Within r2SCAN meta-GGA, MgNi₂F₆ in P4₂/mnm, #136 is found to have a net magnetization of 0.00 Bohr magnetons per atom.

tetragonal LiBO₂ was studied in rev-vdW-DF2, where its net magnetization equals 0.00 Bohr magnetons per atom.

TlI in Cmcm, #63 was studied in r2SCAN meta-GGA, where its net magnetization equals 0.00 Bohr magnetons per atom.

Within r²SCAN+rVV10, Li2MgC in Fm-3m is found to have a net magnetization of 0.00 Bohr magnetons per atom.